Task: estimate the HISS result for Si on In's site with added H near the interface of amorphous Al2O3 on amorphous In3GaZn2O8 (2.3 Å into the amorphous In3GaZn2O8 from interface 1) (remark: one site in one model; shallow levels aren't counted; includes a wider rearrangement of the stack).
Answer: most stable charge state over the full E$_F$ range of the a-In$_3$GaZn$_2$O$_8$ bandgap 2 e

Q: What does HISS give for V_O + F near the interface of a-HfO$_2$ on a-In$_3$GaZn$_2$O$_8$ (z = 2.0 Å into amorphous HfO$_2$, with z = 0 at interface 1) (remark: one site in one model; shallow levels aren't counted)?
A: The most stable charge state over the full E$_F$ range of the a-In$_3$GaZn$_2$O$_8$ bandgap is 1 e.